DFT results

Within PBEsol+D3, ordered Al₀.₃₇₅In₀.₃₇₅Ga₀.₂₅P₀.₂₅As₀.₇₅ in Cm, monoclinic (remark: doubtful: it includes the strain energy of another functional's geometry) is found to have a mixing energy relative to In₃GaPAs₃ and Al₃GaPAs₃ in the P3m1 structure of -1.197 meV/atom. Within PBEsol+D3, ordered Al₀.₆₂₅In₀.₁₂₅Ga₀.₂₅P₀.₂₅As₀.₇₅ in Cm, monoclinic (remark: doubtful: it includes the strain energy of another functional's geometry) is found to have a mixing energy relative to In₃GaPAs₃ and Al₃GaPAs₃ in the P3m1 structure of 0.594 meV/atom.